{"compound": "gaseous WOF2⁻", "system": "doublet, anion of: difluorooxotungsten", "method": "ωB97X-D3(BJ)", "harmonic wavenumber (mode 1 of 6 in ascending order) [cm-1]": 145, "harmonic wavenumber (mode 2 of 6 in ascending order) [cm-1]": 174, "harmonic wavenumber (mode 3 of 6 in ascending order) [cm-1]": 177, "harmonic wavenumber (mode 4 of 6 in ascending order) [cm-1]": 568, "harmonic wavenumber (mode 5 of 6 in ascending order) [cm-1]": 596, "harmonic wavenumber (mode 6 of 6 in ascending order) [cm-1]": 1016}
{"compound": "Si", "system": "complex of substitutional Sn and interstitial C (Sn(Si)–Cᵢ), charge +1, Cs symmetry, local vibrational mode: the highest of 2", "method": "PBEsol at r2SCAN's lattice", "harmonic wavenumber (64-site cell, one k-point) [cm-1]": 992}
{"compound": "(0001) surface of β-Si₃N₄ bearing 6.0 NH₂ and 6.0 NH per square nanometer", "system": "band of the N-H stretch of hydrogen-bonded NH bonded to two Si (one mode per cell) at the reacting site after the step N-HfCl3* + NH3 → N-HfCl2(NH2)* + HCl (earlier: HfCl4 binds at N-H and loses Cl as HCl), cell covering 1.5 square nanometres", "method": "r2SCAN+rVV10", "remark": "such values missed their lab check in r2SCAN+rVV10; the product may have lower forms", "harmonic wavenumber [cm-1]": 3103, "harmonic wavenumber with D in place of H [cm-1]": 2272}
{"compound": "monoclinic HfO₂", "space_group": "No. 14", "system": "complex of a Si-on-Hf substitution and a Hf vacancy (Si(Hf)–V(Hf)), charge -4, C1 symmetry, local vibrational mode: the 3rd highest of 3, mainly a stretch of O-Si", "method": "RPBE at r2SCAN's lattice", "remark": "its lab check passed, but had no case like this; may lie within the host's longitudinal optical band", "harmonic wavenumber [cm-1]": 839}
{"compound": "alpha-quartz SiO₂", "system": "complex of a B-on-Si substitution and interstitial Cu (B(Si)–Cuᵢ), charge +1, C1 symmetry, local vibrational mode: the 3rd highest of 3, in a phonon gap", "method": "PBEsol at r2SCAN's lattice", "remark": "its lab check passed, but had no case like this", "harmonic wavenumber [cm-1]": 918}
{"compound": "β-Ga₂O₃", "space_group": "No. 12", "system": "complex of a C-on-O substitution and a C-on-O substitution (C(O)–C(O)), charge -2, at a 3-fold site of O, Ci but nearly C2h symmetry, local vibrational mode: the highest of 3, shared by the defect's C and C", "method": "PBEsol at r2SCAN's lattice", "remark": "its lab check passed, but had no case like this", "harmonic wavenumber [cm-1]": 928}
{"compound": "alpha-Al₂O₃", "space_group": "No. 167", "system": "complex of a F-on-O substitution and interstitial H (F(O)–Hᵢ), charge -2, C1 symmetry, local vibrational mode: the 2nd highest of 3, a bend or wag of H across its bonds to Al and Al", "method": "RPBE at r2SCAN's lattice", "harmonic wavenumber (80-site cell, one k-point) [cm-1]": 1343}
{"compound": "GaN", "system": "interstitial N (Nᵢ), charge +1, Cs symmetry, local vibrational mode: the 2nd highest of 2, in a phonon gap", "method": "r2SCAN meta-GGA", "remark": "its lab check passed, but had no case like this", "harmonic wavenumber [cm-1]": 407, "harmonic wavenumber (¹⁵N in place of ¹⁴N at the defect's N) [cm-1]": 401, "harmonic wavenumber (¹⁵N in place of ¹⁴N at an N 1.26 Å from the defect's N) [cm-1]": 401}